## amorphous oxide of In and Zn in the atomic ratio 1:1, O atom (bonded to 1 In and 3 Zn; 3.25 Å from the defect) at interstitial H (charge +1; as a hydroxyl; nearest metals Zn at 2.5 Å, Zn at 2.5 Å, In at 2.8 Å, In at 2.9 Å and In at 3.1 Å)
HSE06 on r2SCAN geometries results
remark: such values missed their lab check; a learned potential made the glass
quadrupole coupling C_Q of ¹⁷O: -2.18 MHz

## reaction Pt(CH2CHCH2)2(g) + 1/2 Si2H6(g) → PtSi(s) + 2 CH3CHCH2(g) + 1/2 H2(g), per Pt(CH2CHCH2)2 consumed
CCSD(T) with measured sublimation enthalpies and rev-vdW-DF2's formation energy of the solid results
reaction enthalpy at 298 K: -3.63 eV

## free-standing ZrO2 slab (parent phase: polar orthorhombic Pca21, orientation: (011), cation layers: 4), P along c, adsorption of 1 OH⁻ on the P+ surface and 1 H⁺ on the P− surface per 38 Å²
LDA on r2SCAN+rVV10 geometries results
remark: not checked against measurements; sensitive to the arrangement of H
vacuum level at the polarization's positive face minus that at its negative face: 0.89 eV

## oxygen vacancy near the GeO2/Ge(001) interface, 0.6 Å into the amorphous GeO2 from interface 1, total charge 0, reaction: Ge-Ge + H2 → Ge-H + H-Ge
RPBE results
remark: one path at one site in one model; the bonds that change differ from those named; may include a change elsewhere in the stack; not checked against measurements
forward barrier: 0.79 eV
reverse barrier: 1.25 eV
reaction energy (final less initial state): -0.46 eV

## the reaction NbH(Cp)* → Nb(Cp)* + H* on Si-terminated NbSi2(10-12)
r2SCAN+rVV10//rev-vdW-DF2 results
remark: this method puts whole depositions too far uphill
reaction energy (each species adsorbed separately): -0.10 eV

## TiN (Fm-3m), (112) surface, unreconstructed, vicinal to N-ended (111), lowest-energy edge termination in PBEsol at midway chemical potentials, whose least coordinated atom is N with 3 neighbours, with 0.33 fewer N atoms per period than the crystal and its terraces would have
PBEsol results
remark: not checked against measurements
work function: 5.33 eV
lab value: TiN (Fm-3m): work function 3.74 eV (approximate value)

## H in place of one Ni atom 0.5 Å below the Ni/Si-terminated NiSi(111) surface, axes b < a < c, H sits at the side of the vacancy, whose formation is included
r2SCAN+rVV10 on rescaled rev-vdW-DF2 geometries results
remark: the same calculation in rev-vdW-DF2 missed its lab check on pure metals; metastable, as the impurity lies lower away from the site
substitution energy (H taken from gaseous ½ H2, Ni returned to ferromagnetic solid Ni): 1.39 eV
segregation energy (from the like site 4.0 Å deep, negative if this site is favored): -1.12 eV

## fcc Rh(111) with 8.0 N atoms per nm², deposited at random and annealed, mean of 2 samples, 100 Å² surface cell
r2SCAN + Boltzmann transport results
remark: this method missed its lab check
diffuseness 1 - p of electron scattering (share of drift momentum lost, 0 if specular): 0.799
added resistivity times thickness per surface of a thick film: 4.15 μΩ cm nm

## gas-phase bond fission of BH3(OH2) yielding BH2(OH2) + H
CCSD(T)//ωB97X-D3(BJ) results
remark: not checked against measurements
bond dissociation energy at 0 K: 4.38 eV

## a-InGaZnO4 cooled at a rate of 270 × 10¹² K/s, Ga atom (bonded to 4 O and 1 H; to 4 O without the defect; 1.57 Å from the defect) at an O vacancy holding one H (charge -1; as H on metal; the missing O was bonded to 2 In and 1 Ga; nearest metals Ga at 1.6 Å, In at 2.1 Å, In at 2.7 Å, Ga at 3.5 Å and Ga at 3.6 Å)
r2SCAN results
remark: such values missed their lab check; a learned potential made the glass; it may ionize in a larger cell; metals trap two of the electrons, and in HSE06 such forms are almost never as stable as charge +1
quadrupole coupling C_Q of ⁷¹Ga: 26.1 MHz
field-gradient asymmetry η: 0.68

## neutral As atom interacting with a neutral Xe atom in vacuum, lowest electronic state found, relative to the separated-atom limit
scalar-relativistic ωB97M-V results
remark: not checked against measurements
interaction energy (2.2 Å apart): 2.924 eV
interaction energy (2.4 Å apart): 1.808 eV
interaction energy (2.6 Å apart): 1.376 eV
interaction energy (2.8 Å apart): 0.880 eV
interaction energy (3 Å apart): 0.470 eV
interaction energy (3.25 Å apart): 0.195 eV

## monoclinic (P21/c) HfO2, clamped to the polar phase's (111) plane at 0% biaxial strain, in its own lowest orientation
LDA results
remark: not checked against measurements; the monoclinic phase is strongly distorted
mean static permittivity (at fixed strain): 22.4
static permittivity normal to the film (at fixed strain, with its long axis at about 55° to the film's normal, its twofold axis at about 55° to the film's normal and the normal within its acute angle): 19.6
mean optical permittivity: 4.96
lowest principal static permittivity (at fixed strain): 15.2
middle principal static permittivity (at fixed strain): 21.3
highest principal static permittivity (at fixed strain): 30.6

## (101) ZrAl3 surface (#139), outer planes as cut: Al/Al/Al/Al at depths of 0.0/0.5/1.0/1.5 Å, number 1 by rising energy of 2 such terminations, which differ deeper down, axes: 4.0 × 4.0 × 17.3 Å
optB88-vdW//rev-vdW-DF2 results
remark: not checked against measurements
surface energy (at mid-range chemical potentials): 1.58 J/m2

## dissociative electron ionisation of an isolated IrCl2(NH2) molecule into IrCl(NH2)⁺, atomic chlorine and 2 outgoing electrons
PBE0-D3(BJ)//ωB97X-D3(BJ) results
remark: not checked against measurements
thermochemical threshold energy at 0 K: 11.90 eV

## dysprosium-doped ZrO2, antipolar orthorhombic phase (Pbca), 12.5% of cation sites doped, 3.12% of oxygen sites vacant as compensation, σ = 0, single SQS configuration, Zr28Dy4O62
r2SCAN+rVV10 results
effective coordination number of Dy: 6.8
mean bond length of Dy: 2.299 Å
effective coordination number of Zr: 6.6
mean bond length of Zr: 2.142 Å
effective coordination number of O: 3.4
mean bond length of O: 2.153 Å

## Al(N(CH3)2)2(CH3) adsorbed on Al-terminated Al3Ta(110)
optB88-vdW//rev-vdW-DF2 results
remark: the same calculation in rev-vdW-DF2 missed its lab check on binding energies
harmonic free energy of adsorption at 10 Pa (200 °C): -1.24 eV
harmonic free energy of adsorption at 10 Pa (300 °C): -0.91 eV
harmonic free energy of adsorption at 10 Pa (400 °C): -0.57 eV

## Cl-terminated Si(100)-(2×1), one Cl per dimer atom, etch step (*Ge)SiCl3 + Cl(g) → *Ge• + SiCl4(g) (Cl• breaking the last Si-Ge back bond, from the Si side; once the site has reacted with 2 Cl2; Ge in place of three of the site's Si neighbours), 1.18 nm² supercell
RPBE//r2SCAN+rVV10 results
remark: r2SCAN+rVV10 missed its lab check on barriers; a lower path may exist; includes the strain of a crowded layer; semilocal DFT tends to lower or remove radicals' barriers; without the halogen atom's spin-orbit coupling
transition-state energy (relative to the separated reactants): 0.28 eV

## gas-phase bond fission of NbCl4 yielding NbCl3 + Cl
PBE0-D3(BJ)//ωB97X-D3(BJ) results
remark: not checked against measurements
bond dissociation energy at 0 K: 4.12 eV

## a-SiO2 slab with 4.1 surface OH per nm², thiophene adsorbed, surface cell area 1.45 nm²
optB88-vdW//r2SCAN+rVV10 results
remark: not checked against measurements; one patch of a glass that a learned potential made; the reference surface relaxed to a lower form; the slab has a lower form
molecular adsorption energy (negative if bound): -0.84 eV

## EtNH2 adsorbed on Ru(0001), with a quarter layer of O in hcp hollows (2×2), adsorbed without dissociation, 0.99/nm²
r2SCAN+rVV10 results
deformation energy of the surface: 0.06 eV
deformation energy of the adsorbate: 0.03 eV
interaction energy of the deformed adsorbate and surface: -1.92 eV
nonlocal dispersion term of the adsorption energy: -0.35 eV

## amorphous In-Ga-Zn oxide (In:Ga:Zn = 5:1:3), O atom (bonded to 1 In and 3 Zn; 2.88 Å from the defect) at an O vacancy (charge 0; the missing O was bonded to 2 In and 2 Zn; nearest metals In at 1.4 Å, Zn at 1.8 Å, Zn at 2.6 Å, In at 2.6 Å and Zn at 3.1 Å)
HSE06 on r2SCAN geometries results
remark: such values missed their lab check; a learned potential made the glass
quadrupole coupling C_Q of ¹⁷O: -1.74 MHz

## Al(C2H5)Cl* → AlCl* + C2H5* on Al/Rh-terminated RhAl(110)
rev-vdW-DF2 results
Al-C distance in the transition state (breaking bond): 2.59 Å
magnitude of the transition state's imaginary frequency (rigid slab): 152 cm-1
net Bader charge on the adsorbate in the transition state: 0.31 e
zero-point correction to the forward barrier: -0.05 eV

## H adatom on Si-terminated CoSi2(111)
rev-vdW-DF2 results
shortest bond from adsorbate H to surface Co: 1.61 Å
shortest bond from adsorbate H to surface Si: 1.73 Å

## Ir (#225), bound vacancy–sulfur pair, equilibrium vacancies, 1 bar S2, compound formation excluded
PBEsol on rescaled r2SCAN geometries results
remark: not checked against measurements
log10 of the solubility in S atoms per host atom (100 °C): -23.4
log10 of the solubility in S atoms per host atom (400 °C): -14.7
log10 of the solubility in S atoms per host atom (800 °C): -10.5